Computed values

| Compound | Space group | System | Theory | Remark | Result |
|---|---|---|---|---|---|
| 4L WSe2 (AbA BaB AcA CaC) | - | site letters run upward through the stack, cations lowercase and anions uppercase | r2SCAN+rVV10 | - | lattice parameter fixed to that of the isolated monolayer 3.303 angstrom |
| β-Si3N4(0001) with 6.0 NH2 and 6.0 NH per nm² | - | Ga atom (bonded to 3 C, and to N of the surface) of intact adsorbed GaEt3, coverage 0.67 per nm² | HSE06 ΔSCF on r2SCAN+rVV10 geometries | its lab check passed, but had no case like this; its calibration, in a metal, may not carry over | Ga 2p3/2 binding energy (referenced to the vacuum level of the adsorbate-free surface, calibrated to one measured line) 1119.81 eV |
| single adatom of Mo on Cu(100) with one quarter of its top-layer sites taken by Co | - | - | r2SCAN+rVV10 | this method missed its lab check on metal adatoms; functionals disagree on its spin; the added element's arrangement is assumed | adatom adsorption energy E_ads (gas-phase atom as zero, negative if bound) -2.846 eV |
| amorphous TiO2 with 4.1 OH/nm² | - | reaction O-H* + Ru(tmm)(CO)3 → O-Ru(CO)3(tmm·H)* (Ru(tmm)(CO)3 = tricarbonyl(trimethylenemethane)ruthenium) at a full inhibitor layer of aniline (bound by aniline + OH* → C6H6N* + H2O; 2.7 per nm²), less one molecule per cell,, 1.46 nm² supercell | r2SCAN+rVV10 | an unconfirmed saddle; one patch of a glass that a learned potential made | q_Bader of the reacting O atom at the transition state -1.19 e; q_Bader of the reacting H atom at the transition state 0.29 e; q_Bader of the reacting Ru atom at the transition state 0.95 e; q_Bader of the reacting C atom at the transition state -0.23 e |
| single Ru adatom on fcc Co(111) | - | - | RPBE | - | d_TS(ad–Co), shortest, lowest-barrier hop 2.31 angstrom; height h at the TS of the most favorable hop, above the top atom of the clean surface 1.82 angstrom; Bader charge at the transition state of the lowest-barrier hop -0.11 e; adatom spin moment magnitude (Hirshfeld) at the lowest-barrier hopping saddle point 2.10 μ_B |
| bare ruthenium(0001) versus amorphous SiO2, OH coverage 4.1 nm⁻² | - | initial uptake of MoCl5 after the inhibitor 3-hexyne (100 Pa; a layer with a one-molecule gap in each cell wherever it stays), gas-phase precursor at a pressure of 10 Pa | transition-state theory on optB88-vdW//r2SCAN+rVV10 (no better than guessing on published processes) | r2SCAN+rVV10 missed its lab check on sticking probabilities; first steps on ideal surfaces, not a film's selectivity; one patch of a glass that a learned potential made; the slab has a lower form; this approach missed its lab check on selectivity; uptake on Ru(0001) may be too high; uptake on SiO2 may be too low | log10 of the uptake rate ratio of Ru(0001) to SiO2 at 250 °C 0.0; log10 of the uptake rate ratio of Ru(0001) to SiO2 at 400 °C 0.4; log10 of the uptake rate ratio of Ru(0001) to SiO2 at 550 °C 1.0 |
| the reaction Ru(C2H5)Cp(CO)2* + O* → Ru(CH3CH)Cp(CO)2* + OH* on Ru(10-11) | - | - | r2SCAN+rVV10//rev-vdW-DF2 | the same calculation in rev-vdW-DF2 missed its lab check | activation barrier from reactants adsorbed at infinite separation 1.50 eV |
| pentatungsten trisilicide (W5Si3) | I4/mcm, #140 | vacancy-mediated Si self-diffusion jump, Si(8h) → equivalent site, d = 3.33 Å, fractional (Δx, Δy, Δz) = (-0.16, -0.16, -0.5) | RPBE | not checked against measurements | migration energy E_m 2.49 eV |